Task: estimate the PET-OMAD-S (machine-learned potential) result for BaCaZn2Pb2 (P-3m1).
Answer: lowest optical phonon frequency at Γ (imaginary shown as negative) 49.60 cm-1